First-principles data

At the r²SCAN level, HoIrSb [P-62m] shows a volume of 20.8 Å³ per atom.